Calculated properties

r2SCAN+rVV10 run on clean (110) surface of niobium with adsorbed chlorotrimethylsilane, undissociated, 0.81 molecules/nm² (remark: at best metastable, as a reacted form is lower in r2SCAN+rVV10) finished: shortest Cl(adsorbate)-Nb(surface) bond length = 2.71 Å, largest change in Si-Cl bond length on adsorption = 0.146 Å, largest change in Si-C bond length on adsorption = -0.016 Å
DFT-PBEsol run on Rh at the coincidence interface of Cu(111) with Ru(0001), one solute atom per 0.72 nm², matched at 13:12 surface cells, rotated by 16.1°, Ru strained by -2.7% and -2.7% (remark: the same calculation in r2SCAN missed its lab check; an idealized interface, with no sites tried inside the Ru; the conductor would break within itself first) finished: effect of solute on work of separation, per solute atom, Rice-Wang (positive = cohesion-enhancing, negative = embrittling), Ru-side fracture surface carrying the solute = 1.11 eV